Calculated properties

* Ca5ZnO6 (space group C2/m), gallium dopant on a zinc site, substituted fraction x = 1/4: SOGGA (remark: doubtful: it includes the strain energy of another functional's geometry) ΔE_sub 0.85 eV
* NbPd2Al (space group P4/mmm), mercury dopant on an aluminum site, substituted fraction x = 1/8: MS-B86bl (remark: doubtful: it includes the strain energy of another functional's geometry) ΔE_sub 2.17 eV
* anti-bixbyite Mg3N2, palladium dopant on a magnesium site, substituted fraction x = 1/24: DFT-PBEsol ΔE_sub 3.72 eV
* alpha-Si3N4, selenium dopant on a silicon site (site 1 of 2), substituted fraction x = 1/12: PET-OMat-S (machine-learned potential) ΔE_sub 7.71 eV
* enargite-type Cu3PS4, tin dopant on a copper site (site 1 of 2), substituted fraction x = 1/12: vdW-DF-C09 (remark: doubtful: it includes the strain energy of another functional's geometry) ΔE_sub 1.39 eV
* Sr5Sn3 (space group Fmmm), antimony dopant on a tin site (8-fold site), substituted fraction x = 1/12: DFT-r2SCAN ΔE_sub -1.16 eV
* BaCu6SeTe6 (space group P2), antimony dopant on a tellurium site (site 2 of 4), substituted fraction x = 1/12: optB88-vdW (remark: doubtful: it includes the strain energy of another functional's geometry) ΔE_sub 0.69 eV
* Sc4InGaN2 (space group P-6m2), sulfur dopant on a nitrogen site, substituted fraction x = 1/8: DFT-HSE06 ΔE_sub 0.68 eV
* Ca3LaPd4 (space group P4/mmm), strontium dopant on a lanthanum site, substituted fraction x = 1/4: DFT-PBEsol ΔE_sub 0.49 eV
* brownmillerite Ca2Al2O5, sodium dopant on a calcium site, substituted fraction x = 1/8: DFT-PBEsol ΔE_sub 4.42 eV
* Hf3Zr2S9Se (space group P3m1), phosphorus dopant on a sulfur site (site 7 of 9), substituted fraction x = 1/27: rVV10 (remark: doubtful) ΔE_sub 2.76 eV
* CaMo2Ge2C (space group P4/mmm), S substituting for C, 1 in 4: DFT-HSE06 ΔE_sub -0.71 eV